Simulation summary

r2SCAN+rVV10 predicts that the etch step *AsH + HF(g) → F (on 2 Ga) + *AsH-H (HF splitting its H-F bond) on GaAs(100)-(2×2), ending in As dimers with one H each (1.28 nm^2 surface supercell) has a product-state length of the new As-H bond of 1.52 Å.